DFT results

Formula	Symmetry	Theory	me* [m0]
KInCl4	I-4	LDA	0.52